NbGaSi (Cmcm) was studied in r²SCAN, where its mean net atomic charge of Nb from Bader analysis equals 0.85 e, its mean net atomic charge of Ga from Bader analysis equals -0.21 e and its mean net atomic charge of Si from Bader analysis equals -0.64 e.

Tl3NbO4 (Imm2) was studied in r²SCAN, where its me* equals 0.76 mₑ.